Compound; Space group; Case; Theory; Remark; Result; lab value
Hf3TaFe4; P4/mmm; neutral Hf vacancy (site 2 of 2), 32-atom cell; TM; doubtful: the cells may be in different spin or electronic states, so their differences needn't come from the stated change; "degree of spin polarisation around E_F 1.98 %; total magnetization of the cell 0.267 μB"; -
hafnium digermanide; C2/c; Zr_Hf center, 1 in 10; PBEsol; -; DOS within ~0.4 eV of E_F 0.285 states/eV per atom; -
sodium copper trifluoride; Pnma; -; r2SCAN; -; V/N 11.6 Å³/atom; -
ZrNH(110) surface; F-43m; 8.8 Å film; HISS; -; computed energy band gap 2.78 eV; -
Y₆ZrO₁₂; R-3; neutral Oᵢ center, 38-atom cell; PBEsol; -; DOS within ~0.4 eV of E_F 0.661 states/eV per atom; -
HfZr₄Ti₂N₇; R3m; C_N center (site 2 of 7), 14.3% C; r2SCAN; -; DOS within ~0.4 eV of E_F 0.338 states/eV per atom; -
MgAu5Cu4; P4/mmm; (110) surface, 9.0 Å film; PET-OMat-S (machine-learned potential); -; surface energy σ 0.92 J/m²; -
beta-molybdenum monoboride; Cmcm; -; vdW-DF3-opt2; -; "DOS within ~0.2 eV of E_F 0.450 states/eV per atom; Fermi-surface average of v_F 5.744 10⁵ m/s"; -
CaIn₂TeS₃; C2; -; r2SCAN; doubtful: the cell and its end members may not have kept one structure; CaIn₂Te₄–CaIn₂S₄ mixing energy (I422 endmembers as reference) 26.05 meV/atom; -
MgTl₂SiSe₄; I-42m; -; HSE06; -; enthalpy of formation -0.75 eV/atom; -
BeAg₂Cl₄; I-42m; -; PBEsol; -; "average high-frequency dielectric constant 3.305; orientationally averaged refractive index in the long-wavelength limit 1.818; signed birefringence (n_ε − n_ω) -0.025"; -
ErTiGe; -; (001)-oriented film, about 8 Å thick, with Y for the outermost Er; PBEsol+U+SOC; -; DOS within ~0.2 eV of E_F 0.823 states/eV per atom; -
CdZn₂S₂Te(11-20) surface; P3m1; 8.1 Å film; PBEsol; -; surface energy σ 0.31 J/m²; -
VNbO₄; P-42₁m; -; PET-OMat-S (machine-learned potential); -; "G_H 78.04 GPa; VRH Young's modulus 206.4 GPa; second-order elastic constant C11 254.4 GPa; second-order elastic constant C12 173.1 GPa; second-order elastic constant C13 136.2 GPa; second-order elastic constant C33 349.7 GPa"; -
RbK₂ReO₄; I-4; -; SCAN+rVV10; -; V/N 18.7 Å³/atom; -
MgMn₂F₆; R-3; -; HSE06; -; "lattice parameter a 5.653 Å; c-axis lattice parameter 15.25 Å; ρ 2.929 g/cm³; average nearest-neighbor distance 2.005 Å; closest atom–atom distance 1.992 Å"; -
CaAg₂Zn₉; C2/m; neutral V_Zn center (site 3 of 3), 36-atom cell; r²SCAN+D3(BJ); doubtful: a label or description may not fit the structure that was computed; DOS within ~0.4 eV of E_F 0.245 states/eV per atom; -
Zr₂Pt₂SiGe; Pmn2₁; -; PBEsol; -; V/N 16.4 Å³/atom; -
TaOsSb; -; (110)-oriented film, about 13 Å thick (on the ordered crystal's own axes), with As for the outermost Sb; r2SCAN; -; E_vac − E_F 4.17 eV; -
Sc₂Mn₃Ge; P6₃/mmc; -; PBEsol; -; lowest q = 0 optical phonon frequency ν_opt (minus sign if imaginary) 124.8 cm⁻¹; -
Y₇Ni₂Te₂; Imm2; -; SOGGA; -; DOS within ~0.4 eV of E_F 0.930 states/eV per atom; -
body-centered cubic tantalum(001) surface; -; 8.2 Å film; WC; doubtful: it includes the strain energy of another functional's geometry; surface energy σ 2.71 J/m²; Ta (bcc, Im-3m): mean surface energy 2.8 J/m²
Sr₄Hf₄O₁₁; Pmm2; -; PBEsol; -; enthalpy of formation -3.25 eV/atom; -
Ta₂Mn₃Ge; P6₃/mmc; neutral V_Ge center, 36-atom cell, from the pure elements; HSE06; doubtful: it includes the strain energy of another functional's geometry; E_f 2.37 eV; -
D019 Ti3Sn; P63/mmc; (10-11) surface, 3.4 Å film; HSE06; -; DOS within ~0.2 eV of E_F 0.914 states/eV per atom; -
Ba₇Al₁₃; P-3m1; K_Ba center (site 2 of 4), 1 in 14; PBEsol; -; "lattice parameter a 5.950 Å; c-axis lattice parameter 16.98 Å; mean distance between the dopant and its 16 nearest neighbours 3.522 Å; change in average atomic volume -0.154 %"; -
lithium thiogallate; I-42d; -; HSE06; -; "optical absorption threshold at 10 per micron 4.889 eV; reflectivity R(λ = 589 nm) 13.87 %; refractive index at 589 nm 2.187; imaginary refractive index (589 nm) 0.000; refractive index at 193 nm 2.832; imaginary refractive index (193 nm) 1.057"; -
ErAg2In; Fm-3m; (110) surface, 4.9 Å film; PBEsol; -; surface energy σ 0.93 J/m²; -
ordered Ta₀.₂₅Nb₀.₇₅Pd₂; Immm; -; LDA; -; DOS within ~0.4 eV of E_F 0.670 states/eV per atom; -
Ti₃C₂As; P6₃/mmc; -; HSE06; -; DOS within ~0.4 eV of E_F 0.358 states/eV per atom; -
PoSbBr; P3m1; freestanding sheet, 1 layer; TPSS; doubtful; ionization energy 6.32 eV; -
gallium(III) sulfide; Cmc2₁; freestanding sheet, 2 layers; rVV10; -; electron affinity 5.29 eV; -